Simulation summary

According to r²SCAN, kotoite (Mg3B2O6) has a bulk elastic modulus of 136 GPa.